Calculated properties

The etch step (*GeH)(*Si)2Si(OH) + HCl(g) → (*GeH)(*Si)2SiCl + H2O(g) (HCl replacing OH) on Si0.5Ge0.5(100), with OH on each dimer's Si and H on its Ge, on alternate sides of the row (at the Si that starts bonded to O at 1.66, Si at 2.35, Si at 2.36 and Ge at 2.47 Å, whose 1.66 Å bond breaks, 1.22 nm² cell) was studied in HSE06-D3(BJ)//r2SCAN+rVV10 (remark: its k-points omit Γ, so the gap may be too wide; one random arrangement of the alloy), where its calculated E<sub>gap</sub> (thin slab, incl. surface states, before reaction) equals 1.89 eV, its slab HOMO energy vs. vacuum before the reaction step equals -4.99 eV, its pre-reaction lowest unoccupied energy level of the slab with respect to vacuum equals -3.10 eV, its calculated thin-slab energy gap at the reaction saddle point, taking surface states into account equals 1.88 eV, its calculated electronic gap of the thin product slab (surface states included, no gas-phase products present) equals 1.91 eV and its highest occupied orbital energy ε<sub>HOMO</sub> of the slab relative to E<sub>vac</sub> (post-step, any volatile product removed) equals -5.19 eV.

Within HSE06-D3(BJ)//r2SCAN+rVV10, the reaction Ta-N-H* + AlCl3 → Ta-N-AlCl2* + HCl (next cycle's ligand exchange; following N-H* + TaCl5 → N-TaCl4* + HCl and then N-TaCl4* + NH3 → N-TaCl3(NH2)* + HCl and then N-TaCl3(NH2)* + NH3 → N-TaCl2(NH2)2* + HCl and then N-TaCl2(NH2)2* + NH3 → N-TaCl(NH2)3* + HCl and then N-TaCl(NH2)3* + NH3 → N-Ta(NH2)4* + HCl; the grafted Ta is bonded to one NH of the surface) on β-Si3N4(0001) with 6.0 NH2 and 6.0 NH per nm² (1.50 nm² cell) is found to have a calculated energy gap of the unreacted thin slab including surface states of 4.10 eV, a slab HOMO energy vs. vacuum before reaction of -4.96 eV, a lowest unoccupied energy level of the starting slab with respect to vacuum of -0.86 eV, a calculated final-state band gap E<sub>g</sub> of the thin slab (with surface states, without any gas-phase product) of 4.10 eV, a position of the slab's highest filled level on the vacuum scale following the reaction and release of any volatile product of -5.53 eV and a vacuum-aligned lowest empty level of the slab after reaction and purge of any gaseous product of -1.42 eV.

Within r2SCAN+rVV10, the etch step (*O)3SiF + HF(g) + H2O(g) → (*O)2SiF2 + *OH + H2O(g) (HF breaking the Si-O back bond, with H2O as the proton's relay) on a-SiO<sub>2</sub> with F at an areal density of 4.1 × 10¹⁴ cm⁻² (at the Si that starts bonded to F at 1.56, O at 1.61, O at 1.62 and O at 1.64 Å, whose 1.64 Å bond breaks, 1.45 nm² cell) (remark: one edge is a state of the slab's back; one patch of a glass that a learned potential made; one site of one small amorphous model; the surface is metastable, as it has a lower form) is found to have a calculated E<sub>gap</sub> (thin slab, incl. surface states, before reaction) of 6.49 eV, a calculated thin-slab energy gap at the reaction saddle point, taking surface states into account of 5.93 eV and a calculated electronic gap of the thin product slab (surface states included, no gas-phase products present) of 6.52 eV.

Within r2SCAN+rVV10, the etch step (*Si)(*SiH)2Si• + PF5(g) → (*Si)(*SiH)2SiF + PF4(g) (the dangling bond taking F from PF5) on H-Si(110) surface with each top Si atom singly terminated (1.25 nm² cell) (remark: its k-points omit Γ, so the gap may be too wide) is found to have a calculated E<sub>gap</sub> (thin slab, incl. surface states, before reaction) of 1.21 eV, a calculated thin-slab energy gap at the reaction saddle point, taking surface states into account of 1.09 eV and a calculated electronic gap of the thin product slab (surface states included, no gas-phase products present) of 2.08 eV.